Simulation summary

Compound; Symmetry; Method; Modulus of rigidity [GPa]; Elastic modulus (E) [GPa]
RuRh4; R-3m; r2SCAN; 174; 436
Zn2SnSiN4; #31; r2SCAN; 93; 237
CaMg(AsO4)(OH); P212121; r2SCAN; 57; 142
Mn3FeS6; #148; r2SCAN; 37; 90
Li4Ni3Sn3Sb2O16; #8; r2SCAN+U; 73; 185
sulvanite-type Cu3VSe4; -; r2SCAN; 24; 59
TiO(SO4); #15; r2SCAN+rVV10; 50; 124
Sc2S3; Fddd; r2SCAN; 42; 102
ScW2; #227; r2SCAN; 69; 186
defect chalcopyrite HgIn2Te4; -; r2SCAN; 14; 36
Zr3Sb; #82; r2SCAN; 52; 135
Ti2CoAl8; #123; r2SCAN; 81; 198
YPdAu2; #59; r2SCAN; 41; 111
NaAgGa6; #123; r2SCAN; 12; 33
LiSm2GaO; #123; r2SCAN+rVV10; 59; 142
PtAg8; I4/mmm; r2SCAN; 36; 97